Simulation summary

| crystal | symmetry | case | theory | remark | result |
|---|---|---|---|---|---|
| Ho5Tl4 | P6_3/mcm | - | r2SCAN+rVV10 | - | energy of formation -0.48 eV/atom |
| Sn3WO6 | R-3 | - | r2SCAN, of the electrons alone, at long wavelengths | - | birefringence 0.239; refractive index 3.102 |
| Mg2VN3 | Cmc2_1 | - | HSE06 | - | computed band gap 3.06 eV |
| Pr4AgTe3 | Cmmm | - | Boltzmann equation in r2SCAN+rVV10 | without scattering by electrons; metallic, and in good metals electrons carry most of the heat; the lattice part leaves out scattering by electrons, so may be too high | ratio of the lattice thermal conductivity in r2SCAN with dispersion forces at 300 K in the best direction to that in the worst 1.04; lattice thermal conductivity in r2SCAN with dispersion forces at 300 K in the worst direction 10.5 W/(m K); mean lattice thermal conductivity at 300 K by the Boltzmann equation in r2SCAN 10.73 W/(m K) |
| CsLiBrCl | Cmcm | - | r2SCAN+rVV10 | - | computed band gap 5.48 eV |
| ReOs3Si4 | R3 | - | Ziman's formula (on r2SCAN's electron-phonon coupling, with PBEsol's spin-orbit correction) | - | rise of the phonon-limited resistivity with temperature at 300 K in r2SCAN, with any correction for spin-orbit coupling 0.377 % per K |
| Ti4CO | Imma | - | Meep, on r2SCAN | - | wire-grid extinction ratio at 248 nm 28.9 dB; wire-grid transmittance at 248 nm 46 % |
| MgZr5Ru6 (10-10) | P-3m1 | - | r2SCAN | - | surface energy 2.45 J/m2 |
| HfTiInN | P-3m1 | temperature: 300, mass of: Hf, mass: 91.2 | Boltzmann equation in r2SCAN, with Hf's mass set to 91.2 | - | mean width of the phonons, as a share of their frequency, at 300 K by the Boltzmann equation in r2SCAN, with one element's mass changed 0.61 %; share of the lattice thermal conductivity that is tunnelling between modes at 300 K by the Boltzmann equation in r2SCAN, with one element's mass changed 0.42 %; share of the heat-carrying phonons' scattering that is by four-phonon collisions at 300 K by the Boltzmann equation in r2SCAN, with one element's mass changed 7.2 %; free path beyond which half of the heat is carried at 300 K by the Boltzmann equation in r2SCAN, with one element's mass changed 33.7 nm |
| AgIn5Te8 | P-42m | - | AMSET without the carriers' screening of phonons (r2SCAN's bands fitted to HSE06's, with spin-orbit coupling) | - | mobility of holes at 600 K by AMSET 18 cm²/(V s); peak power factor with holes at 600 K by AMSET 11.9 μW/(cm K²); Seebeck coefficient with 10¹⁹ holes per cm³ at 600 K by AMSET 353 μV/K; peak figure of merit with holes at 600 K for an assumed lattice 0.36; mobility of holes at 600 K by AMSET along the second-best axis 21 cm²/(V s); rate at which polar phonons scatter holes in the pure crystal at 600 K 125.8 per ps |
| CaPbTe2 | P4/mmm | - | r2SCAN+rVV10 | - | net moment 0.00 μB/atom |
| Ca3Au2Bi | P-3m1 | - | r2SCAN+rVV10 | - | density 7.78 g/cm³; energy above competing phases 58 meV/atom; cohesive energy 3.66 eV/atom; states at Fermi level 0.28 per eV per atom |
| Mg2HgSeS2 | Cmc2_1 | - | r2SCAN+rVV10 | - | shear modulus 17 GPa; Young's modulus 46 GPa |
| Zn2BeO3 | Cmc21 | - | r2SCANh | - | computed band gap 3.64 eV |
| Pd5B2 | C2/c | - | linear response in r2SCAN | - | electron-phonon coupling λ 0.309 |
| Nb2Co (112) | I4/mcm | no spin | r2SCAN | - | surface energy 2.73 J/m2 |
| InAsO3 | Pnma | - | HSEsol | - | volume 12.1 Å³/atom |
| Na4Fe(P3O9)2·2H2O | P-1 | - | r2SCAN+U | the magnetic order is undecided | largest atomic moment 3.50 μB; magnetisation 0.11 T; lead of parallel spins over the best other order 0.0 meV per magnetic atom |
| MgCd3Se4 | P-43m | - | r2SCAN | - | density 4.99 g/cm³; energy above competing phases 3 meV/atom; cohesive energy 2.82 eV/atom |
| Ni2B | I4/mcm | (332) surface, no spin | r2SCAN | - | work function 5.06 eV |
| LiHfPd | P4/nmm | - | r2SCAN | - | volume 17.1 Å³/atom |
| HfMo2B2 | P4/mbm | - | the Boltzmann equation for a metal (r2SCAN, scaled by Ziman's formula, with PBEsol's spin-orbit correction) | - | phonon-limited resistivity at 77 K by Ziman's formula in r2SCAN, with any correction for spin-orbit coupling 3.11 μΩ cm |
| Sc4GeTe4 | P4_1 | temperature: 300 | r2SCAN+rVV10 | without scattering by electrons; metallic, and in good metals electrons carry most of the heat; the lattice part leaves out scattering by electrons, so may be too high | lattice thermal conductivity in its best direction at 300 K by the Boltzmann equation in r2SCAN 4.45 W/(m K); mean lattice thermal conductivity with one isotope of each element at 300 K by the Boltzmann equation in r2SCAN 4.24 W/(m K); lattice thermal conductivity along a at 300 K by the Boltzmann equation in r2SCAN 4.05 W/(m K); lattice thermal conductivity along b at 300 K by the Boltzmann equation in r2SCAN 4.05 W/(m K); lattice thermal conductivity along c at 300 K by the Boltzmann equation in r2SCAN 4.45 W/(m K) |
| chalcopyrite ZnSiAs2 | - | temperature: 600, bands: hse06, carriers: holes, doping: 19 | AMSET without the carriers' screening of phonons (r2SCAN's bands fitted to HSE06's, without spin-orbit coupling) | - | mobility of holes at 600 K by AMSET 117 cm²/(V s); mobility of holes at 600 K by AMSET along the second-best axis 111 cm²/(V s); share of polar phonons in the pure crystal's scattering of holes at 600 K 86 %; rate at which polar phonons scatter holes in the pure crystal at 600 K 31.5 per ps; mobility with 10¹⁹ holes per cm³ at 600 K by AMSET 71 cm²/(V s); conductivity with 10¹⁹ holes per cm³ at 600 K by AMSET 113 S/cm |